Within r2SCAN, an added Cd atom in TaB2 (tantalum diboride) (space group P6/mmm) (kick-out configuration on an B site) is found to have an atomic magnetic moment of cadmium of 0 Bohr magnetons, an Ω_rel of 28.8 Å3, a shortest cadmium-boron distance of 2.06 angstrom and a shortest cadmium-tantalum distance of 2.62 angstrom.